{"formula": "cubic Ta₆InBi", "sg": "Pm-3, #200", "xc": "PET-MAD-S 1.6 (machine-learned potential)", "remark": "without LO-TO splitting", "ω_max(Γ) [cm^-1]": 192}
{"formula": "Mg7S2Se2Te3", "sg": "R3m", "xc": "r2SCAN", "heat of formation [eV/atom]": -1.29}
{"formula": "tetragonal FeGa₃", "sg": "P4₂/mnm, #136", "case": "-0.75% uniaxial strain along [100]", "xc": "AM05", "calculated energy gap [eV]": 0.40}
{"formula": "monoclinic InCuO", "sg": "P2₁/m, #11", "case": "at 3 GPa", "xc": "r2SCAN", "longest Cu–X distance (X = first-shell neighbor) [angstrom]": 1.878, "volume strain εV [%]": -5.932}
{"formula": "monoclinic PbMgSSe", "sg": "Cm, #8", "xc": "MACE-MPA-0 (machine-learned potential)", "heat of formation [eV/atom]": -0.87}
{"formula": "monoclinic Li₅AgO₄", "sg": "C2/m, #12", "xc": "SevenNet-l3i5 (machine-learned potential)", "B0 [GPa]": 69}
{"formula": "orthorhombic Rh₂SiAs", "sg": "Pmc2₁, #26", "xc": "PBEsol", "softest optical mode frequency at q = 0 (negative if unstable) [cm^-1]": 113.9}
{"formula": "hexagonal NaSnSb", "sg": "P6₃mc, #186", "case": "on the lattice of NaGeSb", "xc": "r2SCAN", "nearest-neighbor distance averaged over all atoms [angstrom]": 2.921, "mean distance between the tin site and the 3 closest atoms [angstrom]": 2.803}
{"formula": "Cs4Ag4Tl4BiSb3", "sg": "R3m", "xc": "HSE06", "calculated energy gap [eV]": 0.26}
{"formula": "hexagonal LiAgC₂", "sg": "P-6m2, #187", "xc": "MACE-MPA-0 (machine-learned potential)", "volume [A^3/atom]": 17.9}
{"formula": "tetragonal ZrPt₂Ni", "sg": "I4/mmm, #139", "xc": "PBEsol+DMFT", "calculated energy gap [eV]": 0.00}
{"formula": "NiAs-type TiSe", "sg": "P6₃/mmc, #194", "case": "at 3 GPa", "xc": "TASK", "average DOS within approximately ±0.2 eV of the Fermi level [states/eV per atom]": 0.567, "average band velocity magnitude at EF [10⁵ m/s]": 2.501}
{"formula": "CuAsSeTe", "sg": "R-3m", "xc": "B3LYP", "calculated energy gap [eV]": 1.04}
{"formula": "tetragonal Ag₂InAsS₄", "sg": "I-4, #82", "xc": "mTASK", "mh* (harmonic average over directions) [m₀]": 3.494}
{"formula": "Si3Ge2Sn", "sg": "I-4m2", "xc": "OFR2", "me* [m₀]": 0.29}
{"formula": "Pb2SnCdTe4", "sg": "R-3m", "xc": "SevenNet-0 (machine-learned potential)", "volume [A^3/atom]": 33.0}
{"formula": "trigonal TaW₂Se₄Te₂", "sg": "P3m1, #156", "xc": "mBEEF", "calculated energy gap [eV]": 0.00}
{"formula": "orthorhombic Pd₄In", "sg": "Imma, #74", "case": "on the lattice of Au4In", "xc": "r2SCAN", "calculated energy gap [eV]": 0.00}
{"formula": "trigonal InMnGaCl₆", "sg": "P312, #149", "case": "spins ferromagnetic", "xc": "PBEsol", "net magnetization [μB per atom]": 0.56}
{"formula": "monoclinic Ni₅Sn", "sg": "C2/m, #12", "case": "no spin", "xc": "PBEsol", "average DOS within approximately ±0.4 eV of the Fermi level [states/eV per atom]": 1.482, "E − E(FM start) [meV per Ni atom]": 0.01}
{"formula": "tetragonal Ta₄AlW₅", "sg": "P4/mmm, #123", "case": "+2.4% biaxial strain in the (100) plane", "xc": "MACE-MPA-0 (machine-learned potential)", "volume [A^3/atom]": 17.1}
{"formula": "Ti2MnPt2CoAl2", "sg": "P-4m2", "xc": "LDA", "remark": "doubtful: it includes the strain energy of another functional's geometry", "heat of formation [eV/atom]": -0.77}
{"formula": "rhombohedral AgCu₂Bi₄", "sg": "R-3m, #166", "xc": "HSE06", "volume [A^3/atom]": 24.7}
{"formula": "SrHfSn2O6", "sg": "F-43m", "xc": "LDA", "volume [A^3/atom]": 13.2}
{"formula": "orthorhombic ordered GeS₀.₅Se₀.₅", "sg": "Pmn2₁, #31", "xc": "MS2", "remark": "doubtful", "me* [m₀]": 0.57}
{"formula": "tetragonal Mn₂SnAl", "sg": "P4/mmm, #123", "xc": "HSE06", "average DOS within approximately ±0.2 eV of the Fermi level [states/eV per atom]": 0.430, "spin polarization ratio near the Fermi energy [%]": -46.58, "maximum site-projected spin moment [Bohr magnetons]": 3.576}
{"formula": "CaTiS3", "sg": "Pm-3m", "xc": "WC", "heat of formation [eV/atom]": -1.44}
{"formula": "Ni2Cu", "sg": "Immm", "xc": "r2SCAN-L", "average DOS within approximately ±0.2 eV of the Fermi level [states/eV per atom]": 1.365, "average band velocity magnitude at EF [10⁵ m/s]": 2.255, "spin polarization ratio near the Fermi energy [%]": -73.63, "maximum site-projected spin moment [Bohr magnetons]": 0.524}
{"formula": "rhombohedral FeBr₃", "sg": "R-3, #148", "case": "at 0.5 GPa", "xc": "LDA+U", "calculated lowest direct band-gap energy E_dir [eV]": 1.436}
{"formula": "orthorhombic SnO", "sg": "Pmn2₁, #31", "case": "+5.4% shear strain between [001] and [010]", "xc": "r2SCAN", "mh* (harmonic average over directions) [m₀]": 0.715}
{"formula": "RhPdNi2Ge2", "sg": "P4mm", "case": "+1.5% uniaxial strain along [100], other dimensions held", "xc": "LAK", "average DOS within approximately ±0.2 eV of the Fermi level [states/eV per atom]": 0.392}
{"formula": "rock-salt AgCl", "sg": "Fm-3m", "expt.": "band gap 3.3 eV (face-centred cubic)", "xc": "GW (G0W0@PBE)", "calculated energy gap [eV]": 2.13}